Computed values

* Tl2Si2O7 (C2/m): r²SCAN with spin-orbit coupling Rashba character of the spin texture around the conduction band minimum in r²SCAN 0.00 %, valley splitting at the valence band maximum (r2SCAN) 0.000 meV
* Bi4Ca12K3Se3Br9 (Pm-3n): r²SCAN with spin-orbit coupling Rashba character of the spin texture around the conduction band minimum in r²SCAN 0.00 %, valley splitting at the valence band maximum (r2SCAN) 0.000 meV
* InClF2 (C2221): r²SCAN with spin-orbit coupling Rashba character of the spin texture around the conduction band minimum in r²SCAN 0.00 %, valley splitting at the valence band maximum (r2SCAN) 0.000 meV
* LiAsTeO6 (P42nm): r²SCAN with spin-orbit coupling Rashba character of the spin texture around the conduction band minimum in r²SCAN 0.00 %, valley splitting at the valence band maximum (r2SCAN) 0.000 meV
* Ga2Te3 (P42/mnm): r²SCAN with spin-orbit coupling Rashba character of the spin texture around the conduction band minimum in r²SCAN 0.00 %, valley splitting at the valence band maximum (r2SCAN) 0.000 meV
* W8Sb16O47S (P1): r²SCAN with spin-orbit coupling Rashba character of the spin texture around the conduction band minimum in r²SCAN 0.00 %, valley splitting at the valence band maximum (r2SCAN) 0.000 meV
* In2Sc2Bi2S9 (P21/m): r²SCAN with spin-orbit coupling Rashba character of the spin texture around the conduction band minimum in r²SCAN 0.00 %, valley splitting at the valence band maximum (r2SCAN) 0.000 meV
* AlPtNb (F-43m): r²SCAN with spin-orbit coupling Rashba character of the spin texture around the conduction band minimum in r²SCAN 0.00 %, single-axis share of the spin texture at the conduction band minimum in r²SCAN 50 %, overall single-axis fraction of the CBM spin texture (r2SCAN) 33 %, valley splitting at the valence band maximum (r2SCAN) 0.000 meV